Calculations on a boron interstitial (B_i) in 4H-SiC (4H polytype, charge +3, no free-carrier scattering, 1e20 defects/cm³, averaged over directions) with HSE06 (partly with r2SCAN force constants) + T-matrix and Boltzmann transport (remark: the same calculation in r2SCAN missed its lab check on dopants that give free carriers; the defect's scattering is probably a little low; from a small supercell, whose images affect the defect strongly) yield a loss of lattice thermal conductivity (LTC) at 300 K of 28 % and a 300 K thermal resistivity rise due to defects of 0.83 m K/kW.